Relaxed structures from a DFT study of CH2C(O)CHCC adsorbed on Al-terminated NiAl(100)

They can include metastable forms and reference structures, such as a clean host or a free molecule. Learned potentials proposed many of the starting structures, and made any amorphous part.

A slab (Al48C5H3Ni36O), relaxed in rev-vdW-DF2 with the first 48 atoms held:
93
Lattice="10.3862 0 0 -3.9947 9.5872 0 0 0 25" pbc="T T F"
Al 1.997 0.4 6
Al 5.992 1.198 6
Al -0.399 1.997 6
Al 3.595 2.796 6
Al 7.59 3.595 6
Al 1.198 4.394 6
Al 5.193 5.193 6
Al -1.198 5.992 6
Al 2.796 6.791 6
Al 6.791 7.59 6
Al 0.399 8.389 6
Al 4.394 9.188 6
Ni 0 0 7.44
Ni 3.995 0.799 7.44
Ni 7.989 1.598 7.44
Ni 1.598 2.397 7.44
Ni 5.593 3.196 7.44
Ni -0.799 3.995 7.44
Ni 3.196 4.794 7.44
Ni 7.19 5.593 7.44
Ni 0.799 6.392 7.44
Ni 4.794 7.19 7.44
Ni -1.598 7.989 7.44
Ni 2.397 8.788 7.44
Al 1.997 0.4 8.881
Al 5.992 1.198 8.881
Al -0.399 1.997 8.881
Al 3.595 2.796 8.881
Al 7.59 3.595 8.881
Al 1.198 4.394 8.881
Al 5.193 5.193 8.881
Al -1.198 5.992 8.881
Al 2.796 6.791 8.881
Al 6.791 7.59 8.881
Al 0.399 8.389 8.881
Al 4.394 9.188 8.881
Ni 0 0 10.321
Ni 3.995 0.799 10.321
Ni 7.989 1.598 10.321
Ni 1.598 2.397 10.321
Ni 5.593 3.196 10.321
Ni -0.799 3.995 10.321
Ni 3.196 4.794 10.321
Ni 7.19 5.593 10.321
Ni 0.799 6.392 10.321
Ni 4.794 7.19 10.321
Ni -1.598 7.989 10.321
Ni 2.397 8.788 10.321
Al -0.402 1.991 11.747
Al 3.608 2.817 11.742
Al 1.985 0.365 11.752
Al 5.993 1.189 11.766
Al 7.595 3.589 11.765
Al 1.205 4.418 11.757
Al 5.192 5.196 11.772
Al -1.175 6.005 11.796
Al 2.768 6.8 11.769
Al 6.8 7.587 11.758
Al 0.404 8.373 11.795
Al 4.381 9.2 11.758
Ni 1.631 2.379 13.119
Ni 3.948 0.822 13.152
Ni 5.604 3.205 13.231
Ni -0.76 3.99 13.157
Ni 7.212 5.58 13.191
Ni 4.774 7.215 13.152
Ni 10.342 0.01 13.266
Ni 8 1.598 13.257
Ni 3.16 4.835 13.261
Ni -1.607 7.948 13.324
Ni 2.428 8.781 13.317
Ni 0.818 6.389 13.401
Al 1.986 0.414 14.589
Al 5.921 1.227 14.583
Al -0.33 2.04 14.582
Al 3.571 2.777 14.584
Al 7.646 3.517 14.627
Al 1.2 4.307 14.614
Al 5.087 5.107 14.643
Al 6.734 7.597 14.563
Al 0.388 8.472 14.635
Al 2.835 6.809 14.677
Al 4.388 9.283 14.678
Al -1.128 5.98 14.758
C 7.621 5.258 15.598
C 6.375 5.794 15.98
O 3.753 6.712 16.28
C 6.098 7.065 16.592
C 4.727 7.54 16.637
C 4.419 8.925 16.789
H 3.407 9.153 17.14
H 6.834 7.588 17.22
H 5.204 9.544 17.236

A slab (Al48C5H3Ni36O), relaxed in rev-vdW-DF2 with the first 48 atoms held:
93
Lattice="10.3862 0 0 -3.9947 9.5872 0 0 0 25" pbc="T T F"
Al 1.997 0.4 6
Al 5.992 1.198 6
Al -0.399 1.997 6
Al 3.595 2.796 6
Al 7.59 3.595 6
Al 1.198 4.394 6
Al 5.193 5.193 6
Al -1.198 5.992 6
Al 2.796 6.791 6
Al 6.791 7.59 6
Al 0.399 8.389 6
Al 4.394 9.188 6
Ni 0 0 7.44
Ni 3.995 0.799 7.44
Ni 7.989 1.598 7.44
Ni 1.598 2.397 7.44
Ni 5.593 3.196 7.44
Ni -0.799 3.995 7.44
Ni 3.196 4.794 7.44
Ni 7.19 5.593 7.44
Ni 0.799 6.392 7.44
Ni 4.794 7.19 7.44
Ni -1.598 7.989 7.44
Ni 2.397 8.788 7.44
Al 1.997 0.4 8.881
Al 5.992 1.198 8.881
Al -0.399 1.997 8.881
Al 3.595 2.796 8.881
Al 7.59 3.595 8.881
Al 1.198 4.394 8.881
Al 5.193 5.193 8.881
Al -1.198 5.992 8.881
Al 2.796 6.791 8.881
Al 6.791 7.59 8.881
Al 0.399 8.389 8.881
Al 4.394 9.188 8.881
Ni 0 0 10.321
Ni 3.995 0.799 10.321
Ni 7.989 1.598 10.321
Ni 1.598 2.397 10.321
Ni 5.593 3.196 10.321
Ni -0.799 3.995 10.321
Ni 3.196 4.794 10.321
Ni 7.19 5.593 10.321
Ni 0.799 6.392 10.321
Ni 4.794 7.19 10.321
Ni -1.598 7.989 10.321
Ni 2.397 8.788 10.321
Al -0.383 2.016 11.741
Al 4.383 9.161 11.75
Al 2.008 0.379 11.774
Al 5.987 1.198 11.752
Al 3.607 2.781 11.764
Al 7.595 3.619 11.759
Al 1.193 4.392 11.761
Al 5.218 5.209 11.789
Al -1.229 5.999 11.777
Al 2.796 6.795 11.752
Al 6.796 7.577 11.793
Al 0.383 8.402 11.764
Ni 8.027 1.592 13.126
Ni 3.209 4.785 13.148
Ni 10.342 0.025 13.154
Ni 1.63 2.382 13.225
Ni 5.625 3.208 13.171
Ni 0.768 6.406 13.166
Ni 4.013 0.797 13.31
Ni -0.832 4.024 13.261
Ni 4.776 7.155 13.314
Ni -1.562 7.953 13.339
Ni 2.354 8.812 13.256
Ni 7.196 5.596 13.389
Al 2.74 6.79 14.545
Al 1.93 0.407 14.595
Al 6.073 1.254 14.586
Al -0.407 1.984 14.581
Al 3.647 2.746 14.63
Al 7.588 3.526 14.617
Al 1.151 4.303 14.588
Al 6.769 7.667 14.626
Al 4.383 9.208 14.583
Al -1.153 5.968 14.716
Al 0.403 8.476 14.681
Al 5.228 5.184 14.75
C 3.575 4.485 15.619
C 2.338 5.023 16.029
O 0.568 8.153 16.486
C 2.089 6.334 16.561
C -0.455 6.047 16.74
C 0.729 6.85 16.661
H -0.329 5.033 17.134
H 2.857 6.919 17.095
H -1.292 6.598 17.192
